Simulation summary

As measured, CuGeO3 (Pmma) has a density of 5.1 g/cm³ (300 K). CuGeO₃ (P2₁/c) was studied in r2SCAN+U, where its calculated density equals 5.98 g/cm3 and its energy above the lowest-energy combination of other phases equals 61 meV per atom.
Within r2SCAN+rVV10, the (10-17) surface of Ca4Te3S (R3m) (remark: may be polar) is found to have a surface energy of 0.54 J/m².
InSiSe₃ (P3̄1m) was studied in r2SCAN+rVV10, where its volume per atom equals 25.0 Å³/atom.
Within r2SCAN meta-GGA, the (131) surface of Sc5Al3 (C2/m) is found to have a surface energy of 1.42 J/m².